When Sb2NaTe4 (P3m1, #156) is calculated with r2SCAN+rVV10, the ρ_calc is 5.565 g/cm³, the mean distance to the closest neighbouring atom is 3.032 Å, the unit cell dimension a is 4.077 Å, the lattice parameter c is 16.10 Å and the Na-site bond length averaged over the 4 nearest neighbours is 3.064 Å.